Formula; Space group; Case; Theory; Remark; Result
PtB (platinum boride); I4₁/amd; keeping the NiB lattice; DFT (r2SCAN); -; "resistivity from phonons at 300 K (in the basal plane) 12.08 μΩ cm; resistivity from phonons at 300 K (along c) 29.03 μΩ cm; electron-phonon coupling constant λ 0.517; electrons' mean free path at 300 K 7.672 nm"
Pd2InHf; P4/mmm; -; hybrid DFT (HSE06); -; volume 18.2 Å³/atom
CsRbCdBe₂O₄; Cm; -; DFT (PBEsol); -; "lowest optical phonon at the zone centre (negative if imaginary) 50.56 cm⁻¹; mean electronic relative permittivity 3.828; long-wavelength refractive index (mean over directions) 1.957"
In₂CoNiSb₂ (indium cobalt nickel antimonide); R3m; under biaxial strain of -0.5% in the (101̄0) plane; DFT (r2SCAN); without LO-TO splitting; highest zone-center phonon frequency 201 cm-1